Computed values

With r²SCAN+rVV10, we obtain for Ru(0001) under a methylated silica monolayer that faces it with 4 metal-bound oxygens per Si8O12 cell (model low-k film) (remark: an idealized interface) a shortest Ru-O distance of 2.19 Å, a shortest Ru-Si distance of 3.34 Å, a work function including the monolayer's own dipole of 3.59 eV and a Bader charge of the monolayer per cell of -2.44 e.
With transition-state theory on r²SCAN+rVV10, we obtain for one Cl2 molecule in Si36F8O68 model of FSG (SiOF) containing 7 atom % F (bottleneck of one cell, ring atoms: 12 Si and 12 O, center to nearest atom of unperturbed glass: 2.47 Å, shortest contact: 2.77 Å for Cl–F) (remark: not checked against measurements; the glass is a bond-switching model; may hold only below about 10^4 Pa; uncertain by an order of magnitude or more; a real film may be far more permeable) a log10 of the permeability in mol/(m s Pa) (that cell's, dilute gas, 25 °C) of -22.9.
Calculations on a Zn atom (bonded to 4 O; 2.53 Å from the defect) at interstitial H (charge +1; as a hydroxyl; nearest metals Zn at 2.4 Å, Zn at 2.5 Å, Zn at 2.5 Å, Zn at 2.6 Å and Zn at 2.7 Å) in amorphous In-Zn-O with In:Zn = 1:5 with HSE06 on r²SCAN geometries (remark: such values missed their lab check; a learned potential made the glass; includes a lasting rearrangement of the glass) yield a quadrupole coupling C_Q of ⁶⁷Zn of -20.7 MHz.
With RPBE on r²SCAN geometries, we obtain for Mn substituting for Ru at the (110) antiphase boundary in RuAl (ruthenium monoaluminide) [Pm-3m, cubic] (R = 1/2[1-11], after in-plane sliding away from the ideal structure) (remark: not checked against measurements) a segregation energy (on the site nearest the fault plane, negative if bound) of 0.201 eV and a segregation energy (on the lowest site near the fault, negative if bound) of -0.045 eV.
With DFT-r2SCAN, we obtain for Fe in an interstitial position in quartz (silicon(IV) oxide) [P3221, trigonal] (overall spin moment 3 μB when the defect charge is +1, 4 μB when it is 0, metastable arrangement when it is 0) a mass-weighted displacement ΔQ between the charge states (+1/0) of 5.19 amu^½ Å and a largest displacement of an atom between the charge states (+1/0) of 0.55 Å.
With PBEsol on rescaled r²SCAN geometries, we obtain for interstitial N in NiSi [Pnma] (under 1 bar each of NH3 and H2, if no compound forms) (remark: not checked against measurements) a log10 of the solubility in N atoms per host atom (100 °C) of -35.2, a log10 of the solubility in N atoms per host atom (400 °C) of -19.1 and a log10 of the solubility in N atoms per host atom (800 °C) of -11.5.
With r²SCAN-D4/SMD//B3LYP-D4, we obtain for the oxidative attack of Br2 on the Ga–As bond of the Ga(OH)2(H2O)–AsH2 cluster model of GaAs in water (1 M etchant, +3 explicit H2O, multi-step oxidation) (remark: this method missed its lab check; includes the metal's uptake of water; the metal may hold too few waters) a Gibbs energy of the reactant complex relative to the separated reactants (25 °C) of -1.4 kJ/mol, a Gibbs energy of the first intermediate relative to the separated reactants (with the bond whole and no new group other than water on the metal after the oxidant has split, 25 °C) of -135.0 kJ/mol, a Gibbs energy of the second intermediate relative to the separated reactants (with the bond whole and no new group other than water on the metal after the oxidant has split, 25 °C) of -168.7 kJ/mol, a Gibbs energy of the third transition state relative to the separated reactants (Ga-Br forms, Ga-As breaks and As-Br breaks, 25 °C) of -156.6 kJ/mol and a Gibbs energy of the product complex relative to the separated reactants (25 °C) of -235.9 kJ/mol.
With r²SCAN+rVV10, we obtain for a free-standing (10-10) film of 6 cation layers cut from wurtzite (P63mc) AlN (at -2% biaxial strain, bare) (remark: not checked against measurements) an effective coordination number in cation layer 1 (counted from the surface, mean of both faces) of 3.4, an effective coordination number in cation layer 2 (counted from the surface, mean of both faces) of 4.0 and an effective coordination number in cation layer 3 (counted from the surface, mean of both faces) of 4.0.
Calculations on the aqueous cleavage of the Si-Si bond of Si(SiH3)F2-SiH3 (a cluster model of silicon) by water (helped by ethylenediamine) (3 further explicit waters, etchant at 1 mol/L, associative path) with LC-ωPBE-D3(BJ)/SMD//B3LYP-D4 (remark: this method missed its lab check) yield a Gibbs energy barrier at 25 °C (largest rise from the reactants or any minimum reached first) of 49.2 kJ/mol and a log10 of the Eyring rate per bond in s⁻¹ (25 °C, 1 mol/L of etchant) of 4.2.
With DFT-PBEsol, we obtain for the fcc Al grain boundary (Σ13, symmetric tilt, rotation axis [-111], GB plane (431)) (remark: the same calculation in r2SCAN missed its lab check) a grain boundary energy of 0.532 J/m².
With DFT-r2SCAN, we obtain for a Ga atom (bonded to 4 O; 3.03 Å from the defect) at interstitial H (charge -1; as a hydroxyl; nearest metals Ga at 2.5 Å, Zn at 2.6 Å, Ga at 2.6 Å, In at 2.8 Å and Ga at 3.0 Å) in amorphous InGaZnO4 cooled from the melt at 270 K/ps (remark: not checked against measurements; a learned potential made the glass; metals trap two of the electrons, and in HSE06 such forms are almost never as stable as charge +1; includes a lasting rearrangement of the glass; without the cell's charged background, about 0.2 eV higher per unit of positive charge; with the core hole its sign may differ) an initial-state Ga 1s binding-energy shift (relative to its element's mean in the defect-free film) of 0.22 eV and an initial-state Ga 1s binding-energy shift (relative to the same atom without the defect) of 0.31 eV.
With ωB97M-V/C-PCM//B3LYP-D4, we obtain for the HF-aided breaking of the Si-F bond of SiH3-F by H2O under aqueous conditions (3 additional explicit waters, etchant concentration 1 mol/L, associative mechanism, alternative to the lowest-energy path located) (remark: this method missed its lab check) a Gibbs energy barrier at 25 °C (largest rise from the reactants or any minimum reached first) of 74.2 kJ/mol.
Calculations on the gas-phase dissociative ionization e⁻ + C6F14 → n-C4F9⁺ + C2F5 + 2 e⁻ (parent molecule: perfluorohexane) with PBE0-D3(BJ)//ωB97X-D3(BJ) yield a thermochemical threshold energy at 0 K of 12.34 eV.
With harmonic transition-state theory on RPBE//rev-vdW-DF2, we obtain for the surface reaction Ti(NH3)Cl3(ads) → Ti(HCl)(NH2)Cl2(ads) on TiN(100) with N/Ti termination (remark: further bonds break past the saddle) a log10 of the forward rate constant in s⁻¹ (200 °C) of -1.8, a log10 of the forward rate constant in s⁻¹ (300 °C) of 0.8, a log10 of the forward rate constant in s⁻¹ (400 °C) of 2.7 and a log10 of the backward rate constant in s⁻¹ (300 °C) of 11.1.
With ωB97M-V//ωB97X-D3(BJ), we obtain for the gas-phase dissociative ionization e⁻ + C2F3 → CF2⁺ + CF + 2 e⁻ (parent molecule: trifluorovinyl radical) (remark: not checked against measurements) a thermochemical threshold energy at 0 K of 14.07 eV.
Calculations on a Hf atom (in C11H13Hf; bonded to 11 C, and to O of the surface) of the adsorbed product of the step O-H* + HfCp2Me2 → O-Hf(C5H5)2Me* + CH4 on hydroxylated monoclinic HfO2(-111) surface (2.3 terminal OH/nm², 2.3 bridging OH/nm²) (0.76 nm⁻² coverage) with HSE06 ΔSCF on r²SCAN+rVV10 geometries (remark: not checked against measurements; the product may have lower forms; less sure for a transition metal in a compound) yield a core-level Hf 4f7/2 binding-energy shift (relative to Hf bonded to 12 C in gaseous HfCp2Me2) of -0.24 eV.
With r²SCAN on HSE06 geometries, we obtain for a pair made of As substituting for Si and H in an interstitial position in 4H-carborundum (4H, Si(k) site, q = +1, S = 1/2, approx. Cs symmetry) (remark: this charge is never the stable one) a net spin on all the As atoms of 0.37 electrons, a net spin on all the C atoms of 0.36 electrons, a net spin on all the H atoms of 0.12 electrons and a net spin on all the Si atoms of 0.16 electrons.
Calculations on the reaction SiH2* → SiH* + H* (decomposition of an adsorbed fragment; the group's H moves to a surface Si atom that is two bonds from its site) bridging the two atoms of one dimer (Si and Si) on otherwise bare Si(001)-(2×1) (2.36 nm² supercell) with r²SCAN+rVV10 (remark: the path was followed in a higher electronic state) yield a zero-point correction to the reaction energy of -0.02 eV.
With r²SCAN-D4//ωB97X-D3(BJ), we obtain for cleavage of the Ru(PF3)–PF3 bond in gas-phase Ru(PF3)2 (remark: not checked against measurements; a ground state's spin is unsure) a bond dissociation energy at 0 K of 1.87 eV.
Calculations on polar orthorhombic (Pca21) Hf0.5Zr0.5O2 with Sb on 6.25% of the cation sites and compensating vacancies on 1.56% of the O sites (stress-free, one quasi-random Hf15Zr15Sb2O63 cell, uniform polarization reversal with the polar and spacer layers swapping roles) with DFT-r2SCAN (remark: not checked against measurements) yield an energy of the reversed state relative to the start, with the dopants left in place of 21.0 meV per formula unit and a spontaneous polarization (half the charge switched along c) of 44.5 μC/cm².
With ωB97X-D3(BJ), we obtain for gaseous AsOF2⁺ (singlet, cation of: difluorooxoarsenic) a zero-point energy of 0.223 eV.
Calculations on Fe substituting for In in bixbyite diindium trioxide [Ia-3, cubic] (lowest formation energy configuration for each q) with DFT-r2SCAN (remark: the supercell may bias an open shell's anisotropy; not checked against measurements) yield a lowest principal value of the elastic dipole (positive if it expands the crystal) (charge +1, Fermi level at the valence band top) of -11.8 eV, a middle principal value of the elastic dipole (positive if it expands the crystal) (charge +1, Fermi level at the valence band top) of -8.3 eV and a highest principal value of the elastic dipole (positive if it expands the crystal) (charge +1, Fermi level at the valence band top) of -4.6 eV.
With optB88-vdW//r²SCAN+rVV10, we obtain for the reaction Si(OH)(OtBu)3 → C12H27O4Si* + H* (by O-H scission, opening one of the surface's Si-N bonds; Si(OH)(OtBu)3 = tris(tert-butoxy)(hydroxy)silane) on amorphous Si3N4 surface with 4.3 NH2 nm⁻² and 4.3 NH nm⁻² (surface cell area 1.16 nm²) (remark: r2SCAN+rVV10 missed its lab check on barriers; a lower path may exist; crowded by its periodic images; its edge-sharing tetrahedra may be unusually reactive; one patch of a glass that a learned potential made; the slab has a lower form) an activation barrier (from the adsorbed state) of 0.82 eV and a transition-state energy (relative to the separated reactants) of -0.87 eV.
With rev-vdW-DF2, we obtain for decomposition of adsorbed CH3C(O)2CHC(CH3)O to adsorbed CH3C(CH)O and adsorbed CH3C(O)O on the Co(0001) surface (remark: this method missed its lab check) an activation barrier from the adsorbed reactant of 0.39 eV.
Calculations on B1 MgO ((111) film clamped to the lattice of VN, space group R-3m, pseudocubic axes a ≤ b ≤ c) with DFT-PBEsol (remark: not checked against measurements) yield a lattice constant a of 4.137 Å, a lattice constant b of 4.137 Å, a lattice constant c of 4.137 Å, a volume per formula unit of 17.67 Å³ and a largest deviation of a cell angle from 90° of 1.7 degrees.
Calculations on interstitial C at the asymmetric 35.4° grain boundary (1 -4 1)/(-11 -4 5) (Σ27) in fcc Rh (site ranked 3 of 129 from the most stable by a learned potential, 1.09 solute atoms per nm²) with DFT-r2SCAN (remark: not checked against measurements) yield a segregation energy from its most stable site in bulk Rh (negative if bound) of -0.99 eV.
Calculations on the reaction MoO2F2(g) + 3 H2(g) → Mo(s) + 2 H2O(g) + 2 HF(g) with RPBE//rev-vdW-DF2 (remark: this method missed its lab check, putting depositions too far uphill) yield an electronic reaction energy of 0.72 eV, a reaction free energy with each gas at 1 bar (200 °C) of 1.05 eV, a reaction free energy with each gas at 1 bar (300 °C) of 1.02 eV and a reaction free energy with each gas at 1 bar (400 °C) of 0.99 eV.
Calculations on the CO adsorbate on an ε-TaN(10-11) slab with N termination with detailed balance with unit sticking on optB88-vdW//rev-vdW-DF2 (remark: the same calculation in rev-vdW-DF2 missed its lab check on binding energies) yield a log10 of the desorption rate constant in s⁻¹ (200 °C) of -3.2, a log10 of the desorption rate constant in s⁻¹ (300 °C) of 0.3 and a log10 of the desorption rate constant in s⁻¹ (400 °C) of 2.7.
With rev-vdW-DF2 on r²SCAN+rVV10 geometries, we obtain for the reaction Si-C + NH3 → Si-NH2 + H-C of one molecule with one Si-C bond in amorphous silicon oxycarbide with 9% C and no H (modelled as Si42C10O64) (at one 1.89 Å bond picked as typical, with the attacked Si bonded to 3 O and 1 C, and the leaving C to 4 Si at angles of 107°, 114° and 117° to the bond) (remark: barely checked against measurements; the glass is a bond-switching model; probably about 0.2 eV too low, to judge by coupled cluster on molecules) a transition-state energy (relative to the free gas and the empty glass) of 2.89 eV.
Calculations on SrTiO3 crystallized in a perovskite lattice ((001) film clamped to the lattice of CaRuO3, space group I4cm, pseudocubic axes a ≤ b, single domain at 0 K and fixed strain) with DFT-PBEsol (remark: the same calculation in r2SCAN+rVV10 missed its lab check; the cell is polar, so this may be a frozen ferroelectric's response; omits the quantum motion that keeps real SrTiO3 non-polar) yield a mean static permittivity of 94.7, a static permittivity normal to the film of 50.6, a static permittivity along a of 117, a static permittivity along b of 117 and a static permittivity along c of 50.6.
Calculations on atomic Cl adsorbed on Ge(111), with one Cl on each top Ge atom (adsorbate density 0.80 nm^-2) with r²SCAN+rVV10 (remark: a self-trapped state could be lower; the gap nearly closes, so it's sensitive to the cell and method; a bond of the surface opens) yield a net Bader charge on the adsorbate of -0.50 e, a vacuum level shift on adsorption of 0.03 eV and a magnitude of the adsorbate's Hirshfeld spin moment of 0.00 μB.
Calculations on the gas-phase reaction PH2(NEt2) → PH3 + EtN=CHMe with CCSD(T)//PBE0-D3(BJ) (remark: not checked against measurements) yield a reaction enthalpy at 298 K of 52.5 kJ/mol.